## α-cristobalite SiO2(101) with 2.4 OSiMe3 and 2.4 OH per nm², recoil ejection of H from the surface, topmost H, bonded to 1 surface C atom, initial velocity along the outward normal, 1.63 nm² supercell, T = 0 K
r²SCAN molecular dynamics results
remark: not checked against measurements
estimated outward kinetic energy of the ejected H atom after a recoil of 5.152 eV: 0.20 eV
estimated outward kinetic energy of the ejected H atom after a recoil of 7.01 eV: 2.09 eV